With perturbation theory (r2SCAN), we obtain for Hg2Cd2ZnTe5 [I-4m2] a high-frequency dielectric constant used as input to AMSET of 10.0. Calculations on half-Heusler FeTaSb (temperature: 900, bands: hse06, carriers: holes, doping: 19) with perturbation theory (r2SCAN) yield a high-frequency dielectric constant used as input to AMSET of 19.4. With perturbation theory (r2SCAN), we obtain for chalcopyrite SnMgSb2 (temperature: 900, bands: hse06, carriers: holes, doping: 19) a high-frequency dielectric constant used as input to AMSET of 12.0. With perturbation theory (r2SCAN), we obtain for VAuCu2Se4 [P-42m, No. 111] (temperature: 600, bands: hse06, carriers: holes, doping: 19) a high-frequency dielectric constant used as input to AMSET of 8.1. With perturbation theory (r2SCAN), we obtain for Mg6As3P [P42/nmc] a high-frequency dielectric constant used as input to AMSET of 6.9. Calculations on SnPbS2 [P21/m, No. 11] (temperature: 600, bands: hse06, carriers: electrons, doping: 19) with perturbation theory (r2SCAN) yield a high-frequency dielectric constant used as input to AMSET of 12.0. Calculations on Zn2HgSb3 [P21/c, No. 14] with perturbation theory (r2SCAN) yield a high-frequency dielectric constant used as input to AMSET of 23.9. Calculations on gamma′-GaSe [R-3m, No. 166] (temperature: 900, bands: hse06, carriers: holes, doping: 19) with perturbation theory (r2SCAN) yield a high-frequency dielectric constant used as input to AMSET of 6.8. With perturbation theory (r2SCAN), we obtain for AcAs [Fm-3m] (temperature: 300, bands: hse06, carriers: holes, doping: 19) a high-frequency dielectric constant used as input to AMSET of 13.9. With perturbation theory (r2SCAN), we obtain for Zr6CrI12 [R-3, No. 148] (temperature: 900, bands: hse06, carriers: holes, doping: 19) a high-frequency dielectric constant used as input to AMSET of 5.9. Calculations on LuAu3O6 [C2/m] (temperature: 900, bands: hse06, carriers: electrons, doping: 19) with perturbation theory (r2SCAN) yield a high-frequency dielectric constant used as input to AMSET of 6.4. Calculations on BaSe2 [C2221, No. 20] (temperature: 600, bands: hse06, carriers: electrons, doping: 19) with perturbation theory (r2SCAN) yield a high-frequency dielectric constant used as input to AMSET of 6.6. With perturbation theory (r2SCAN), we obtain for CuNa2Sb [Cmcm, No. 63] (temperature: 600, bands: hse06, carriers: holes, doping: 19) a high-frequency dielectric constant used as input to AMSET of 10.0. Calculations on Bi2Ga3InNa4Sb14 [Pm, No. 6] (temperature: 600, bands: hse06, carriers: electrons, doping: 19) with perturbation theory (r2SCAN) yield a high-frequency dielectric constant used as input to AMSET of 15.0. Calculations on InTlS2-III (temperature: 600, bands: hse06, carriers: electrons, doping: 19) with perturbation theory (r2SCAN) yield a high-frequency dielectric constant used as input to AMSET of 8.8. With perturbation theory (r2SCAN), we obtain for ZrSnTe3 [Pnma] a high-frequency dielectric constant used as input to AMSET of 14.2. With perturbation theory (r2SCAN), we obtain for ZrBaTe3 [Pnma, No. 62] (temperature: 600, bands: hse06, carriers: electrons, doping: 19) a high-frequency dielectric constant used as input to AMSET of 15.7. Calculations on (Se4S2)(Se6)2 [P-1] with perturbation theory (r2SCAN) yield a high-frequency dielectric constant used as input to AMSET of 7.2. Calculations on Y3InSe6 [Cmc21] with perturbation theory (r2SCAN) yield a high-frequency dielectric constant used as input to AMSET of 7.1. With perturbation theory (r2SCAN), we obtain for InYS2 [R-3m, No. 166] (temperature: 600, bands: hse06, carriers: holes, doping: 19) a high-frequency dielectric constant used as input to AMSET of 7.6. Calculations on YTlTe2 [R-3m, No. 166] (temperature: 600, bands: hse06, carriers: holes, doping: 19) with perturbation theory (r2SCAN) yield a high-frequency dielectric constant used as input to AMSET of 8.9. With perturbation theory (r2SCAN), we obtain for Al2NaKSb8 [Pmn21, No. 31] (temperature: 600, bands: hse06, carriers: electrons, doping: 19) a high-frequency dielectric constant used as input to AMSET of 12.3. Calculations on Au2Ag2SiSe4 [C2, No. 5] (temperature: 900, bands: hse06, carriers: holes, doping: 19) with perturbation theory (r2SCAN) yield a high-frequency dielectric constant used as input to AMSET of 8.7. With perturbation theory (r2SCAN), we obtain for ordered SnTe0.5Se0.5 [P21/m, No. 11] (temperature: 900, bands: hse06, carriers: electrons, doping: 19) a high-frequency dielectric constant used as input to AMSET of 18.2. Calculations on PbIn3Ni4Zr4Li3 [R3m, No. 160] (temperature: 300, bands: hse06, carriers: electrons, doping: 19) with perturbation theory (r2SCAN) yield a high-frequency dielectric constant used as input to AMSET of 22.8. Calculations on BaCaCd2Sn2P4 [R3m] (temperature: 600, bands: hse06, carriers: holes, doping: 19) with perturbation theory (r2SCAN) yield a high-frequency dielectric constant used as input to AMSET of 14.4. Calculations on GaInNa2Ge4 [Cc, No. 9] (temperature: 600, bands: hse06, carriers: holes, doping: 19) with perturbation theory (r2SCAN) yield a high-frequency dielectric constant used as input to AMSET of 19.8. Calculations on Bi8Sn2AuCo9Zr6Hf4 [P-4, No. 81] (temperature: 900, bands: hse06, carriers: electrons, doping: 19) with perturbation theory (r2SCAN) yield a high-frequency dielectric constant used as input to AMSET of 19.0. Calculations on BiAuNa2 [Cmcm, No. 63] (temperature: 600, bands: hse06, carriers: electrons, doping: 19) with perturbation theory (r2SCAN) yield a high-frequency dielectric constant used as input to AMSET of 18.2. With perturbation theory (r2SCAN), we obtain for Li2CdCl4 [P4122] (temperature: 600, bands: hse06, carriers: electrons, doping: 19) a high-frequency dielectric constant used as input to AMSET of 2.9. Calculations on Pb4CaSe5 [R-3m, No. 166] with perturbation theory (r2SCAN) yield a high-frequency dielectric constant used as input to AMSET of 12.2. With perturbation theory (r2SCAN), we obtain for AcP [Fm-3m, No. 225] (temperature: 600, bands: hse06, carriers: electrons, doping: 19) a high-frequency dielectric constant used as input to AMSET of 13.6.